r2SCAN+rVV10 with HSE06 band edges predicts that interstitial Pd (Pd_i) in ordered GeSe0.25S0.75 (space group No. 2) (an ordered alloy, in the growth that favours it most, with chemical potentials relative to the elements of -0.94 eV for Pd) (remark: a lower state may be missing; not converged with the cell's size; not checked against measurements) has a formation energy with Fermi level at valence band top (charge +3) of 1.03 eV.
HSE06 on r2SCAN geometries predicts that an H atom (neighbours Ga at 1.58 Å (which has 4 O); nearest O at 2.60 and 2.62 Å) at an O vacancy with one H 2.1 Å away (charge 0; as H on metal; the missing O was bonded to 3 Ga; the metals nearest to the vacant site are Ga at 1.7 Å, Ga at 2.2 Å, Ga at 2.4 Å, Ga at 3.2 Å and Ga at 3.4 Å) in amorphous indium-gallium oxide (1:5 In:Ga) (remark: a learned potential made the glass; this form is never the stable one in HSE06) has a net s spin on the atom (in its PAW sphere) of 0.008 electrons.